Simulation summary

formula & space group & case & theory & remark & isotropic ¹¹B hyperfine coupling a [MHz] & axial ¹¹B hyperfine coupling b (A∥ = a + 2b) [MHz] \\
\hline
h-BN & P6$_{3}$/mmc, hexagonal & B-H pair (B$_\text{N}$–H$_\text{i}$), at the measured lattice, charge 0, spin 1/2, about Cs symmetry, nucleus: B with 1 H at 1.24 Å and 3 B at 1.59 to 1.69 Å, part of the defect and with the most spin & HSE06 & in a test radical the isotropic part was over 25% off the all-electron value & 37.1 & 32.6 \\